Calculated properties

Compound	Space group	Method	Theoretical band-gap energy [eV]	expt.
α-Y2TiO5	-	DFT-r2SCAN	3.86	-
orthorhombic AlOF	Pnma	DFT-HSE06	7.53	-
monoclinic PbY2Te4	C2/m	r²SCAN+rVV10	0.99	-
monoclinic CaTiGeO5	C2/c	DD-RSH-CAM with spin-orbit coupling	6.02	-
ThTaN3	Pnma	DFT-HSE06	1.52	-
monoclinic Sc2SnTe4	C2/m	DFT-HSE06	0.36	-
Na5CoO2Se	P4/mmm	DFT-HSE06	2.71	-
GeS2	Pa-3	r²SCAN+rVV10	0.00	GeS2 (amorphous): optical gap 3.2 eV (298 K, approximate)